Calculated properties

Task: estimate the r2SCAN result for monoclinic Y3Ru2Ga4 (C2/m).
Answer: elastic constant C11 110 GPa, elastic constant C12 88.5 GPa, elastic constant C13 61.4 GPa, elastic constant C22 165 GPa, elastic constant C23 57.7 GPa and elastic constant C33 171 GPa

Q: What does r2SCAN+rVV10 give for hexagonal BaAgP (P63/mmc)?
A: The elastic constant C11 is 126 GPa, the elastic constant C12 is 38.1 GPa, the elastic constant C13 is 32.3 GPa, the elastic constant C33 is 83.6 GPa and the elastic constant C44 is 34.3 GPa.

Q: What does r2SCAN give for orthorhombic LaPd2Bi (Pmmn)?
A: The elastic constant C11 is 118 GPa, the elastic constant C12 is 52.4 GPa, the elastic constant C13 is 61.2 GPa, the elastic constant C22 is 92.4 GPa, the elastic constant C23 is 53.7 GPa and the elastic constant C33 is 89.0 GPa.

Task: estimate the r2SCAN result for CaMgPtGa (Cmc21).
Answer: elastic constant C11 98.3 GPa, elastic constant C12 40.0 GPa, elastic constant C13 72.8 GPa, elastic constant C22 84.3 GPa, elastic constant C23 30.7 GPa and elastic constant C33 90.4 GPa

Task: estimate the r2SCAN result for orthorhombic Fe2Co (Cmmm).
Answer: elastic constant C11 371 GPa, elastic constant C12 78.2 GPa, elastic constant C13 146 GPa, elastic constant C22 365 GPa, elastic constant C23 146 GPa and elastic constant C33 311 GPa

Task: estimate the r2SCAN+rVV10 result for tetragonal Ba5In4Bi5 (P4nc).
Answer: elastic constant C11 60.3 GPa, elastic constant C12 29.2 GPa, elastic constant C13 19.9 GPa, elastic constant C33 51.9 GPa, elastic constant C44 9.3 GPa and elastic constant C66 18.4 GPa

Q: What does r2SCAN+rVV10 give for triclinic C18H14Cl4N2O6 (P-1)?
A: The elastic constant C11 is 26.7 GPa, the elastic constant C12 is 17.7 GPa, the elastic constant C13 is 23.1 GPa, the elastic constant C22 is 36.2 GPa, the elastic constant C23 is 21.0 GPa and the elastic constant C33 is 32.9 GPa.

Task: estimate the r2SCAN result for orthorhombic ordered Hf0.6Zr0.4 (Cmcm).
Answer: elastic constant C11 176 GPa, elastic constant C12 69.3 GPa, elastic constant C13 64.7 GPa, elastic constant C22 176 GPa, elastic constant C23 65.1 GPa and elastic constant C33 189 GPa

Q: What does r2SCAN give for monoclinic SrCu(OH)4·H2O (P2/c)?
A: The elastic constant C11 is 64.3 GPa, the elastic constant C12 is 21.7 GPa, the elastic constant C13 is 20.3 GPa, the elastic constant C22 is 93.3 GPa, the elastic constant C23 is 41.4 GPa and the elastic constant C33 is 68.0 GPa.

Q: What does r2SCAN give for hexagonal YNi2Zn3 (P6/mmm)?
A: The elastic constant C11 is 182 GPa, the elastic constant C12 is 70.0 GPa, the elastic constant C13 is 93.3 GPa, the elastic constant C33 is 204 GPa and the elastic constant C44 is 57.1 GPa.

Task: estimate the r2SCAN result for Zr8VSn2 (Immm).
Answer: elastic constant C44 33.2 GPa, elastic constant C55 48.5 GPa and elastic constant C66 51.1 GPa

Q: What does r2SCAN+rVV10 give for rhombohedral Ca2NiSi (R3m)?
A: The elastic constant C11 is 86.8 GPa, the elastic constant C12 is 29.2 GPa, the elastic constant C13 is 12.6 GPa, the elastic constant C33 is 46.8 GPa, the elastic constant C44 is 6.3 GPa and the elastic constant C14 is 2.9 GPa.

Q: What does r2SCAN give for monoclinic Ca2Pd3Ga2 (C2/m)?
A: The elastic constant C46 is 6.5 GPa.

Task: estimate the r2SCAN result for SrIn(BO3)2 (R-3).
Answer: elastic constant C11 191 GPa, elastic constant C12 81.8 GPa, elastic constant C13 74.8 GPa, elastic constant C33 106 GPa, elastic constant C44 37.9 GPa and elastic constant C14 17.6 GPa

Q: What does r2SCAN+rVV10 give for C8H10K2O10 (P21/c)?
A: The elastic constant C46 is 5.3 GPa.

Q: What does r2SCAN+rVV10 give for monoclinic C6H6N2O8U (Pc)?
A: The elastic constant C11 is 33.0 GPa, the elastic constant C12 is 19.7 GPa, the elastic constant C13 is 23.4 GPa, the elastic constant C22 is 41.0 GPa, the elastic constant C23 is 14.6 GPa and the elastic constant C33 is 63.6 GPa.

Task: estimate the r2SCAN result for monoclinic Y6CP2Te3 (C2/m).
Answer: elastic constant C44 60.3 GPa, elastic constant C55 61.6 GPa, elastic constant C66 55.3 GPa, elastic constant C15 -16.5 GPa, elastic constant C25 16.6 GPa and elastic constant C35 0.3 GPa

Q: What does r2SCAN give for Ba2Mg3Ge4 (C2/m)?
A: The elastic constant C44 is 39.0 GPa, the elastic constant C55 is 33.2 GPa, the elastic constant C66 is 35.6 GPa, the elastic constant C15 is -10.6 GPa, the elastic constant C25 is 5.7 GPa and the elastic constant C35 is -0.6 GPa.

Task: estimate the r2SCAN+rVV10 result for Sr10Bi4O3 (I4/mmm).
Answer: elastic constant C11 76.5 GPa, elastic constant C12 29.3 GPa, elastic constant C13 30.2 GPa, elastic constant C33 42.2 GPa, elastic constant C44 25.5 GPa and elastic constant C66 31.6 GPa

Task: estimate the r2SCAN result for trigonal Ag2InGaO4 (P-3m1).
Answer: elastic constant C11 198 GPa, elastic constant C12 89.0 GPa, elastic constant C13 85.4 GPa, elastic constant C33 384 GPa, elastic constant C44 10.6 GPa and elastic constant C14 -1.6 GPa

Q: What does r2SCAN give for orthorhombic MnPd11 (Immm)?
A: The elastic constant C44 is 82.6 GPa, the elastic constant C55 is 86.0 GPa and the elastic constant C66 is 88.9 GPa.

Q: What does r2SCAN+rVV10 give for tetragonal K2HgSnSe4 (I-42m)?
A: The elastic constant C11 is 44.4 GPa, the elastic constant C12 is 14.6 GPa, the elastic constant C13 is 11.7 GPa, the elastic constant C33 is 71.4 GPa, the elastic constant C44 is 12.2 GPa and the elastic constant C66 is 13.8 GPa.

Task: estimate the r2SCAN result for hexagonal CoAuS2 (P63/mmc).
Answer: elastic constant C11 173 GPa, elastic constant C12 56.4 GPa, elastic constant C13 71.8 GPa, elastic constant C33 368 GPa and elastic constant C44 25.1 GPa

Task: estimate the r2SCAN+rVV10 result for orthorhombic VOTe (Pmmn).
Answer: elastic constant C11 166 GPa, elastic constant C12 93.2 GPa, elastic constant C13 13.7 GPa, elastic constant C22 176 GPa, elastic constant C23 13.2 GPa and elastic constant C33 44.5 GPa

Q: What does r2SCAN give for cubic La4RhGa12 (Im-3m)?
A: The elastic constant C11 is 141 GPa, the elastic constant C12 is 44.3 GPa and the elastic constant C44 is 53.7 GPa.

Task: estimate the r2SCAN+U result for MgV4O8 (C2).
Answer: elastic constant C11 216 GPa, elastic constant C12 114 GPa, elastic constant C13 102 GPa, elastic constant C22 168 GPa, elastic constant C23 93.6 GPa and elastic constant C33 201 GPa

Q: What does r2SCAN give for orthorhombic NbCrFe (Imma)?
A: The elastic constant C44 is 95.6 GPa, the elastic constant C55 is 80.7 GPa and the elastic constant C66 is 64.8 GPa.

Q: What does r2SCAN give for tetragonal Zr3Se (P42/n)?
A: The elastic constant C11 is 195 GPa, the elastic constant C12 is 85.0 GPa, the elastic constant C13 is 86.5 GPa, the elastic constant C33 is 184 GPa, the elastic constant C44 is 52.7 GPa and the elastic constant C66 is 58.9 GPa.

Q: What does r2SCAN+rVV10 give for monoclinic BiAlS (C2/m)?
A: The elastic constant C46 is 2.5 GPa.

Task: estimate the r2SCAN result for PtGeAs (P21/c).
Answer: elastic constant C11 245 GPa, elastic constant C12 71.0 GPa, elastic constant C13 80.5 GPa, elastic constant C22 322 GPa, elastic constant C23 69.5 GPa and elastic constant C33 251 GPa

Q: What does r2SCAN give for Co5Ni3 (Cmmm)?
A: The elastic constant C11 is 251 GPa, the elastic constant C12 is 170 GPa, the elastic constant C13 is 233 GPa, the elastic constant C22 is 318 GPa, the elastic constant C23 is 170 GPa and the elastic constant C33 is 255 GPa.

Q: What does r2SCAN give for orthorhombic Sc3Rh4Si4 (Immm)?
A: The elastic constant C44 is 64.4 GPa, the elastic constant C55 is 84.4 GPa and the elastic constant C66 is 96.1 GPa.